KSrBiBr2 (P4/nmm) was studied in r2SCAN+rVV10, where its net moment equals 0.00 μB per atom.

Within r2SCAN+rVV10, HfGeAs2Te6 (Cm) is found to have a net moment of 0.00 μB per atom.

CsPbBrF2 (P4mm) was studied in DFT-r2SCAN, where its net moment equals 0.00 μB per atom.

alpha-AgVO3 (C2/c) was studied in DFT-r2SCAN, where its net moment equals 0.00 μB per atom.

Within DFT-HSE06, ThAg2As2 (P63/mmc) is found to have a net moment of 0.00 μB per atom.

Rb9Tl7V8O28 (P3m1) was studied in DFT-r2SCAN, where its net moment equals 0.00 μB per atom.

CuZn2ScS4 (R3m) was studied in DFT-r2SCAN, where its net moment equals 0.00 μB per atom.

Mn2AgAu (I4/mmm) was studied in DFT-r2SCAN, where its net moment equals 0.00 μB per atom.

Within DFT-r2SCAN, Sr2ZnSiC6 (P-6m2) is found to have a net moment of 0.00 μB per atom.

SrP2 (P21/m) was studied in r2SCAN+rVV10, where its net moment equals 0.00 μB per atom.

Within DFT-r2SCAN, LiTlMg2Te3 (P3m1) is found to have a net moment of 0.00 μB per atom.

GaSeBr (P21/c) was studied in rev-vdW-DF2, where its net moment equals 0.00 μB per atom.

Within DFT-r2SCAN, PtAuO4 (Cmmm) is found to have a net moment of 0.00 μB per atom.

La3O3(BO3) (Cmc21) was studied in DFT-r2SCAN, where its net moment equals 0.00 μB per atom.

Within r2SCAN+rVV10, cesium tin bromide (R-3c) is found to have a net moment of 0.00 μB per atom.

Within DFT-r2SCAN, Sr2Y5As4 (P-3m1) is found to have a net moment of 0.02 μB per atom.

Within DFT-r2SCAN, tin(II) chloride phosphate (Ama2) is found to have a net moment of 0.00 μB per atom.

Within DFT-PBEsol, CaPtN (P4/mmm) is found to have a net moment of 0.00 μB per atom.

ScIrTe6 (R-3) was studied in DFT-r2SCAN, where its net moment equals 0.00 μB per atom.

Within r2SCAN+rVV10, LaMo6Se8 (R-3) is found to have a net moment of 0.00 μB per atom.

Within DFT-HSE06, CaGa2N2 (P-6m2) is found to have a net moment of 0.00 μB per atom.

Within DFT-PBE, CsBiSn2O6 (P4/mmm) is found to have a net moment of 0.00 μB per atom.

Ni3Be2Si4 (I4/mmm) was studied in DFT-r2SCAN, where its net moment equals 0.00 μB per atom.

Within r2SCAN+rVV10, tin thiohypodiphosphate (R-3) is found to have a net moment of 0.00 μB per atom.

Within DFT-r2SCAN, NbTc (Pm-3m) is found to have a net moment of 0.00 μB per atom.

Within DFT-r2SCAN, Na2Ra (Fd-3m) (remark: the magnetic order is undecided) is found to have a net moment of 0.00 μB per atom.

Within DFT-r2SCAN, NaCaPd2H4 (P4/mmm) is found to have a net moment of 0.00 μB per atom.

NaCd4P3 (R-3m) was studied in rev-vdW-DF2, where its net moment equals 0.00 μB per atom.

Na2AlF5 (P4/mmm) was studied in r2SCAN+rVV10, where its net moment equals 0.00 μB per atom.

Within vdW-DF3-opt2, Zr4ONCl4 (P-3m1) is found to have a net moment of 0.00 μB per atom.

Ta3Be2 (P4/mbm) was studied in DFT-r2SCAN, where its net moment equals 0.00 μB per atom.

ScNi4P2 (P42/mnm) was studied in DFT-PBEsol, where its net moment equals 0.00 μB per atom.